DFT results

According to MACE-MPA-0 (machine-learned potential), FePtPdCu [I-4m2] has a volume per atom of 13.9 Å^3/atom.
According to PET-OMat-S (machine-learned potential), Au3Ba6Sb2As [C2/c, No. 15] has a volume per atom of 35.0 Å^3/atom.